Computed values

formula & space group & case & theory & result \\
\hline
orthorhombic Ga$_{4}$NP$_{2}$As & Amm2, no. 38 & under an applied pressure of 8 GPa & PBEsol & near-Fermi-level density of states (DOS, window half-width ≈ 0.2 eV) 0.088 states/eV per atom \\
tetragonal Si$_{2}$CGe & P-4m2, no. 115 & - & PBEsol & near-Fermi-level density of states (DOS, window half-width ≈ 0.2 eV) 0.122 states/eV per atom \\
trigonal CoNi$_{2}$Si$_{6}$ & P-3m1, no. 164 & - & PBEsol & near-Fermi-level density of states (DOS, window half-width ≈ 0.2 eV) 0.192 states/eV per atom \\
tetragonal Pt$_{2}$GeSi & P4/mmm, no. 123 & - & AM05 & near-Fermi-level density of states (DOS, window half-width ≈ 0.2 eV) 0.483 states/eV per atom; mean Fermi velocity ⟨v$_{F}$⟩ 6.356 10⁵ m/s \\